Calculated properties

formula  symmetry  case  theory  remark  result
the aqueous conversion of [VOF(OH)2(H2O)]⁻ (distorted trigonal bipyramidal, doublet) to [VOF(OH)2]⁻ (tetrahedral, doublet)  -  balanced by liquid water  r2SCAN-D4/SMD//B3LYP-D4 with no outer waters  not checked against measurements  change in standard Gibbs free energy at 25 °C 18.0 kJ/mol
reaction Ta(CH3OH)N* → TaN* + CH3OH* on N-terminated ε-TaN(10-11)  -  -  harmonic transition-state theory on optB88-vdW//rev-vdW-DF2  the same calculation in rev-vdW-DF2 missed its lab check on barriers  log10 of the forward rate coefficient in s⁻¹ at 200 °C 2.5; log10 of the forward rate coefficient in s⁻¹ at 300 °C 4.3; log10 of the forward rate coefficient in s⁻¹ at 400 °C 5.5; log10 of the backward rate constant in site⁻¹ s⁻¹ at 300 °C and unit coverages 3.4
HfZrO4  Pc  Sb on Hf's site, net spin 1 μB at charge -4 and 0 μB at charge -5  DD-r2SCAN  one charge is never the lowest (negative U); the same atoms are lower as another defect; an unsure charge correction; the carrier changes its orbital on the way; such barriers missed their lab check, and real ones can be far lower  classical barrier for electron capture at charge state -4 (configuration-coordinate diagram) 0.00 eV; nonradiative electron capture barrier in the Marcus approximation, charge state -4 before capture 0.00 eV
the reaction Ti(CH3)2Cp2(g) + 2 SiH3CH3(g) → TiSi2(s) + 2 CpH(g) + 4 CH4(g)  -  -  optB88-vdW//rev-vdW-DF2  this method missed its lab check, putting depositions too far uphill  reaction energy without zero-point or thermal corrections -1.51 eV; reaction free energy ΔG(T = 200 °C, pi = 1 bar for each gas) -3.02 eV; reaction free energy ΔG(T = 300 °C, pi = 1 bar for each gas) -3.39 eV; reaction free energy ΔG(T = 400 °C, pi = 1 bar for each gas) -3.73 eV
a free-standing (111) film of 6 cation layers cut from polar orthorhombic (Pca21) Hf0.5Zr0.5O2  -  polar axis c, Hf and Zr in alternate planes, with 1 × (OH⁻ added on the positive face and H⁺ added on the negative face), doped with 1 Si for Hf per 45 Å² cell, dopants in the outermost cation layer at the polarization's negative face  LDA on r2SCAN+rVV10 geometries  not checked against measurements; includes a lasting rearrangement of the host  Si dopant formation energy with α-cristobalite as the source and m-HfO2 as the sink 0.403 eV per Si
NH2/NH-terminated β-Si3N4(0001) (6.0 NH2 nm⁻², 6.0 NH nm⁻²)  -  band of the antisymmetric N-H stretch of weakly hydrogen-bonded NH2 bonded to Hf and Si (one mode per cell) at the reacting site after the step N-H* + HfBr4 → N-HfBr3* + HBr, 1.5 nm² surface cell  r2SCAN+rVV10  the product may have lower forms  d_avg of the bonds involved in the stretching mode 1.015 angstrom; Cartesian harmonic force constant k coupling the two atoms along their bond 40.3 eV/Å²; hydrogen-bond length from H to Br or N 2.49 angstrom
C2H5(ads) → CH3CH(ads) + H(ads) on Al-terminated NiAl(100)  -  -  harmonic transition-state theory on r2SCAN+rVV10//rev-vdW-DF2  the same calculation in rev-vdW-DF2 missed its lab check on barriers  log10 of the forward rate coefficient in s⁻¹ at 200 °C -0.3; log10 of the forward rate coefficient in s⁻¹ at 300 °C 2.0; log10 of the forward rate coefficient in s⁻¹ at 400 °C 3.5; log10 of the backward rate constant in site⁻¹ s⁻¹ at 300 °C and unit coverages 0.5
CuAl2  I4/mcm  randomly distributed substitutional Co on Cu sites, 9% of Cu sites, equivalent to 2.9 per 100 total lattice sites  PBEsol  -  root-mean-square displacement of atoms from their ideal lattice positions 0.05 angstrom; largest eigenvalue of the strain tensor relative to the volume-matched perfect crystal, in any cell, accurate to within 2 points 0.6 %
amorphous oxide of In and Ga in the atomic ratio 3:1  -  O atom (bonded to 2 In and 1 Ga; 2.89 Å from the defect) at interstitial H (charge +1; as a hydroxyl; nearest metals Ga at 2.4 Å, In at 2.6 Å, In at 2.7 Å, In at 2.9 Å and In at 3.1 Å)  LAK on r2SCAN geometries  such values missed their lab check; a learned potential made the glass  ¹⁷O quadrupole coupling C_Q (eQV_zz/h) 5.83 MHz
gas-phase reaction Ru(dmpd)2 + C6H5OH → Ru(OC6H5)(dmpd) + Hdmpd  -  second reactant: a molecular model of a phenolic hydroxyl; surface modeled: an oxidised carbon mask, or a resist; Hdmpd: 2,4-dimethyl-1,3-pentadiene, dmpd: 2,4-dimethylpentadienyl  transition-state theory with Eckart tunneling on r2SCAN-D4//ωB97X-D3(BJ)  not checked against measurements; part of the path wasn't followed, so the barrier may be higher  log₁₀ of the rate coefficient in cm³ molecule⁻¹ s⁻¹ at 100 °C in the high-pressure limit -22.3; log₁₀ of the rate coefficient in cm³ molecule⁻¹ s⁻¹ at 200 °C in the high-pressure limit -19.9; log₁₀ of the rate coefficient in cm³ molecule⁻¹ s⁻¹ at 300 °C in the high-pressure limit -19.2; log₁₀ of the rate coefficient in cm³ molecule⁻¹ s⁻¹ at 400 °C in the high-pressure limit -18.7
glassy InGaZnO4  -  O atom (bonded to 3 In; 3.28 Å from the defect) at an O vacancy with one H 2.2 Å away (charge -1; as H on metal; the missing O was bonded to 1 In, 1 Ga and 1 Zn; the metals nearest to the vacant site are In at 1.6 Å, Ga at 1.7 Å, Zn at 2.5 Å, Zn at 2.7 Å and Ga at 3.7 Å)  LAK on r2SCAN geometries  such values missed their lab check; a learned potential made the glass; metals trap two of the electrons, and in HSE06 such forms are almost never as stable as charge +1  ¹⁷O quadrupole coupling C_Q (eQV_zz/h) 5.06 MHz
amorphous oxide of In and Ga in the atomic ratio 1:5  -  Ga atom (bonded to 5 O; 2.19 Å from the defect) at an O vacancy holding one H (charge -1; as H on metal; the missing O was bonded to 3 Ga; nearest metals Ga at 1.7 Å, Ga at 1.8 Å, Ga at 2.2 Å, In at 3.2 Å and Ga at 3.4 Å)  HSE06 on r2SCAN geometries  such values missed their lab check; a learned potential made the glass; metals trap two of the electrons, and in HSE06 such forms are almost never as stable as charge +1; the sign means little, as η is near 1  ⁷¹Ga C_Q -10.6 MHz
sinoite (Si2N2O)  -  N-on-O antisite defect, charge 0, Cs symmetry, atom: the defect's N, with 2 Si as neighbours  r2SCAN  -  highest single-atom vibrational wavenumber with all other atoms frozen 1011 cm⁻¹; second-highest vibrational wavenumber from the single-atom partial Hessian (all other atoms frozen) 414 cm⁻¹; ν̃_E (softest axis, all other atoms fixed) 350 cm⁻¹
α-phase Al2O3(0001), bare  -  one impact of a neutral 50 eV Ar atom, incident along the normal, aimed at a point 0.1 Å from the highest Al atom, on a line that passes 0.10 Å from Al at the top and 1.61 Å from O 0.1 Å below the top, slab at 0 K  r2SCAN molecular dynamics  one trajectory, not a mean  kinetic energy of the remaining atoms at the end of the simulation (188 fs) 9.33 eV; change in potential energy ΔU at the end of the trajectory, t = 188 fs 9.92 eV; total energy absorbed by the damping that represents the bulk at the final time of 188 fs 28.40 eV
W2N  I4_1/amd  -  PBEsol + non-self-consistent spin-orbit coupling on rescaled r2SCAN geometries  not checked against measurements  bulk ballistic conductance per unit area along [100] at 300 K 0.890 ×10¹⁵ S/m²
CO2* → CO* + O* on Si-terminated Mo3Si(110) with 17.0 O nm⁻² preadsorbed  -  supercell area of 1.35 nm²  rev-vdW-DF2  this method missed its lab check on clean surfaces' barriers; the surface itself rearranges; the layer rearranges into a lower form than its reference; an adsorbed state may be short-lived; the layer has a lower arrangement that the search missed; counts from the reactant's rearranged layer; the top may be too high, as its layer is in a higher form than the reactant's; the search may have missed a lower arrangement of the layer; may include a further rebuilding of the surface  reaction barrier measured from the adsorbed reactant 1.77 eV
α-cristobalite SiO2(101) surface with 4.9 single silanol groups per nm²  -  C atom (in C5H7CuO2; bonded to O and 2 C; one of 2 alike) of the adsorbed product of the step O-H* + Cu(acac)2 → O-Cu(acac)* + Hacac, θ = 0.61 nm⁻²  r2SCAN ΔSCF on r2SCAN+rVV10 geometries  its lab check passed, but had no case like this; the product may have lower forms  EB(C 1s) (adsorbate-free surface E_vac = 0, calibrated to one experimental line) 292.92 eV
amorphous indium gallium zinc oxide with an atomic ratio of In:Ga:Zn = 2:3:1  -  O atom (bonded to 3 In and 1 Zn; 3.09 Å from the defect) at an O vacancy holding two H (charge +2; as one H on metal and a hydroxyl; the missing O was bonded to 1 In and 2 Ga; nearest metals Ga at 1.9 Å, In at 2.1 Å, Ga at 2.5 Å, In at 3.1 Å and Ga at 3.5 Å)  LAK on r2SCAN geometries  such values missed their lab check; a learned potential made the glass; the sign means little, as η is near 1  ¹⁷O quadrupole coupling C_Q (eQV_zz/h) -1.48 MHz
bare Mo(110) surface  -  Cl atom (bonded to Al, and to Mo of the surface) of intact adsorbed AlMeCl2, θ = 0.89 nm⁻²  r2SCAN ΔSCF on r2SCAN+rVV10 geometries  not checked against measurements; at best metastable, as a reacted form is lower  core-level Cl 2p3/2 binding-energy shift (relative to Cl bonded to Al in gaseous AlMeCl2, after adding the adsorbate-free surface's work function) -2.32 eV; initial-state part of the Cl 2p3/2 shift (relative to Cl bonded to Al in gaseous AlMeCl2, after adding the adsorbate-free surface's work function) 0.68 eV; final-state (screening) part of the Cl 2p3/2 shift (relative to Cl bonded to Al in gaseous AlMeCl2, after adding the adsorbate-free surface's work function) -3.00 eV
YAG (Y3Al5O12)  Ia-3d  Li incorporated on the Al sublattice, 24d Wyckoff site with 4 oxygen neighbors, average site–O distance 1.77 Å  r2SCAN  the spin is unsure  number of unpaired electrons per defect of charge -1 1; number of unpaired electrons per defect of charge -2 0.0
amorphous phosphosilicate with a 1:8 phosphorus-to-silicon atom ratio (represented by Si32P4O74)  -  reaction P-O + H2S → P-SH + H-O of one molecule with one P-O bond, scission of a representative 1.58 Å bond, with 4 O around the attacked phosphorus and 2 P subtending 132° at the leaving oxygen  r2SCAN on r2SCAN+rVV10 geometries  not checked against measurements; the glass is a bond-switching model  E(pre-reaction complex) − E(empty glass) − E(free molecule) 0.65 eV
a bilayer of GaSe-type GaInS2 (S-Ga-In-S from the bottom) on SnS2 sliding from AbC AccA to AbC BaaB stacking  -  sites lettered from the bottom, anions in capitals, strained to a common lattice  r2SCAN+rVV10  not checked against measurements  interlayer binding energy (in AbC AccA stacking) 15.26 meV/Å²; sliding barrier height leaving AbC AccA stacking 17.11 meV per unit cell; sliding energy barrier per unit area out of AbC AccA stacking 1.457 meV/Å^2; ΔE_slide out of AbC BaaB stacking 14.10 meV per unit cell
GaN(10-10), with one F on each top Ga and one H on each top N, after replacing 4.1 N per nm² by 3 F each  -  removal of one surface atom as GaF3(g), 0.99 nm² cell  RPBE//r2SCAN+rVV10  not checked against measurements; an upper bound  lowest removal energy found among the sites, with any ligands supplied by the surface 0.89 eV
the reaction Al(C2H5)3* → Al(C2H5)2* + C2H5* on Al-terminated Al3Ta(110) precovered with 5.0 C2H5 per nm²  -  1.4 nm² cell  rev-vdW-DF2  this method missed its lab check on clean surfaces' barriers; the layer rearranges into a higher form than its reference, and a lower one may exist; no saddle, and the path may rise further  energy of the highest point on the proposed path relative to the gas-phase reactant 1.31 eV